Simulation summary

bare α-Al2O3(0001), surface Al atom (bonded to 3 O, and to C of the adsorbate; 0.5 Å above the adsorbate-free surface's top heavy atom) beside reacted ZrCp(NMe2)3 (split into C6H18N3Zr (on Al and O) and C5H5 (on Al)), coverage 0.73 per nm²; HSE06 ΔSCF on r2SCAN+rVV10 geometries (remark: its lab check passed, but had no case like this; other products may be lower); Al 2p3/2 binding energy shift relative to the substrate peak -1.23 eV